According to r2SCAN meta-GGA, CaLaRuSn (Pnma) has an enthalpy of formation of -0.46 eV per atom.
According to r2SCAN meta-GGA, Os3S8 (R-3) has an enthalpy of formation of -0.34 eV per atom.
At the r2SCAN meta-GGA level, Sc$_{5}$Ni$_{2}$Sn (I4/mcm) shows an enthalpy of formation of -0.47 eV per atom.
According to r2SCAN meta-GGA, Zn4PS2Br (I-4) has an enthalpy of formation of -0.76 eV per atom.
At the r2SCAN meta-GGA level, Os2TaIn (Fm-3m) shows an enthalpy of formation of -0.15 eV per atom.
According to r2SCAN meta-GGA, RaLaY4O8 (Pmn21) has an enthalpy of formation of -3.52 eV per atom.
According to r2SCAN meta-GGA, Hf$_{5}$SiN$_{3}$ (P6$_{3}$mc) has an enthalpy of formation of -1.42 eV per atom.
According to DFT (PBEsol), TlSr2NbO6 (P21/c) has an enthalpy of formation of -2.44 eV per atom.
At the r2SCAN meta-GGA level, CoPd$_{2}$ (Immm) shows an enthalpy of formation of 0.01 eV per atom.
At the r2SCAN meta-GGA level, CaMoS4 (C2/m) shows an enthalpy of formation of -1.11 eV per atom.
According to r2SCAN+rVV10, KGd2ONI2 (Cmme) has an enthalpy of formation of -2.21 eV per atom.
At the vdW-DF-cx level, CaBi$_{12}$BeTe$_{21}$ (R3) shows an enthalpy of formation of -0.25 eV per atom.
According to r2SCAN meta-GGA, Y3ZrPt12 (P4/mmm) has an enthalpy of formation of -1.08 eV per atom.
According to r2SCANh, W$_{24}$N$_{47}$Cl (C2) has an enthalpy of formation of -0.24 eV per atom.
Experimentally, Li2O (Fm-3m) has a formation enthalpy of -599 kJ/mol (298 K). According to r2SCAN meta-GGA, dilithium oxide (Li$_{2}$O) (P4$_{2}$/mnm) has an enthalpy of formation of -1.91 eV per atom.
According to r2SCAN meta-GGA, La$_{2}$ThO$_{5}$ (R-3m) has an enthalpy of formation of -3.87 eV per atom.
At the r2SCAN meta-GGA level, MoRe$_{3}$Al$_{2}$ (P4mm) shows an enthalpy of formation of -0.28 eV per atom.
At the HSE06 hybrid DFT level, AgZn$_{2}$GaS$_{4}$ (I-42m) shows an enthalpy of formation of -0.80 eV per atom.
At the r2SCAN meta-GGA level, TaWGaB$_{2}$ (Pmmn) shows an enthalpy of formation of -0.45 eV per atom.
According to r2SCAN+rVV10, Cd$_{2}$Zn$_{3}$I$_{8}$ (P2$_{1}$/m) has an enthalpy of formation of -0.60 eV per atom.
According to r2SCAN meta-GGA, BaSc$_{12}$S$_{14}$ (P4/mmm) has an enthalpy of formation of -2.15 eV per atom.
According to r2SCAN meta-GGA, Ga32As7P24Cl (P-43m) has an enthalpy of formation of -0.47 eV per atom.
According to r2SCAN+rVV10, HfPd$_{2}$Hg (P4/nmm) has an enthalpy of formation of -0.62 eV per atom.
According to r2SCAN meta-GGA, ZrTi$_{2}$O$_{6}$ (Pnma) has an enthalpy of formation of -3.46 eV per atom.
At the r2SCAN+D4 level, GaGe2Si15Te2 (Cmc21) shows an enthalpy of formation of -0.02 eV per atom.
According to r2SCAN meta-GGA, Hg5CdZn2S8 (P-42m) has an enthalpy of formation of -0.47 eV per atom.
According to r2SCAN meta-GGA, InGaN$_{2}$ (P-4) has an enthalpy of formation of -0.33 eV per atom.
According to r2SCAN meta-GGA, Ca6Cu23 (Fm-3m) has an enthalpy of formation of -0.07 eV per atom.
According to r2SCAN meta-GGA, Zr2Si2AsTe (P4/nmm) has an enthalpy of formation of -0.84 eV per atom.
According to r2SCAN+rVV10, Rb$_{2}$Si$_{10}$O$_{21}$ (P-1) has an enthalpy of formation of -2.94 eV per atom.
At the r2SCAN+rVV10 level, Mg$_{2}$HfTiN$_{4}$ (C2) shows an enthalpy of formation of -1.66 eV per atom.
Experimentally, Mn3N (phase not stated) has a formation enthalpy of -31.2 kcal/mol (298 K). According to r2SCAN meta-GGA, Mn$_{3}$N (Cmcm) has an enthalpy of formation of -0.36 eV per atom.